Computed values

According to r2SCAN, Pd5S2 (C2/c) has a bulk modulus B of 133 GPa.
According to r2SCAN, Ni4GaGe3 (P2_1/m, monoclinic) has a bulk modulus B of 149 GPa.
According to r2SCAN, ordered Mg0.75Zn0.25In0.25Ga1.75Te4 (P-4, tetragonal) has a bulk modulus B of 30 GPa.
At the r2SCAN+rVV10 level, BaTe (Pm-3m) shows a bulk modulus B of 37 GPa. In experiments on it, the bulk modulus is 27.5 GPa (8-coordinate, high-pressure phase).
According to r2SCAN, Cd2HfO4 (P4_122, tetragonal) has a bulk modulus B of 142 GPa.
At the r2SCAN+rVV10 level, Mg32InBi26 (P-31m) shows a bulk modulus B of 38 GPa.
At the r2SCAN+rVV10 level, ordered In2Se1.75S1.25 (Imm2, orthorhombic) shows a bulk modulus B of 51 GPa.
According to r2SCAN+rVV10, Li3Ba2AgTe4 (P-3m1, trigonal) has a bulk modulus B of 32 GPa.